Hydrogen in an interstitial position (H_i) in ordered BeGeSb0.5As1.5 in C2 was studied in the study of a defect (r2SCAN, against HSE06's band edges), where its energy of formation of the defect with the Fermi energy at the gap centre, in the growth limit that favours it equals 2.09 eV. Within HSE06, UW9O30 in Pmma is found to have an enthalpy of formation of -2.20 eV/atom. Sc9Sn2N8 in P-3m1 was studied in r2SCAN+rVV10, where its enthalpy of formation equals -1.95 eV/atom. Within r2SCAN+rVV10, Ta8Mo4AsSe23 in P1 is found to have an atomic volume of 21.6 Å³/atom. Within derived from HSE06, and from the study of self-trapping (r2SCAN+rVV10, with the carrier's self-interaction removed), with any spin-orbit correction, NaSrAlH2F4 in P3 is found to have a theoretical conduction band minimum relative to the small hole polaron level, with any spin-orbit correction to Eg of 1.70 eV. Within r2SCAN+D4, Y6AuTe5 in P-3m1 is found to have a bulk modulus B of 66 GPa. Within r2SCAN, Lu7GeNb7WO32 in P2 is found to have a crystallographic density Dx of 7.67 g/cm3 and a cohesive energy of 6.93 eV/atom. Within r2SCANh, Mg13BeSn13SiP28 in C2 is found to have an enthalpy of formation of -0.41 eV/atom. Li3Sr2CuSi2O8 in P2 was studied in r2SCAN, where its atomic volume equals 11.3 Å³/atom. LiMg2InTe4 in I-42m was studied in r2SCAN+rVV10, where its bulk modulus B equals 33 GPa. MgCdIn2As2Te2 in Pmn21 was studied in HSE06, where its theoretical minimum vertical gap between the valence and conduction bands equals 1.04 eV and its theoretical E_gap with SO coupling equals 0.89 eV. Sm3Pd3Ga8 in Immm was studied in r2SCAN, where its shear modulus G equals 56 GPa and its modulus of elasticity in tension equals 141 GPa. Within the study of adsorption in BEEF-vdW (on RPBE's structures), the (110) surface of Co3Ga2 in P4/mmm is found to have a BEEF-vdW ensemble uncertainty in the O adsorption energy of 0.19 eV. Within r2SCAN, the NdCu2Si2(112) surface in I4/mmm is found to have a vacuum work function of 4.20 eV. Within HSE06, In4Se5 in Cmcm is found to have a theoretical E_gap of 1.86 eV. ScNiAs in F-43m was studied in r2SCANh, where its theoretical E_gap equals 0.91 eV.